First-principles data

r2SCAN+rVV10 on rescaled rev-vdW-DF2 geometries predicts that outward diffusion of F at the Ni-terminated δ-Ni2Si(100) surface (axes b < a < c, 1.9 F atoms/nm², from its most stable site up to 2.15 Å deep to that on the surface) (remark: not checked against measurements; the saddle leads to a state with a displaced host atom) has a ZPE-uncorrected overall barrier of 0.41 eV.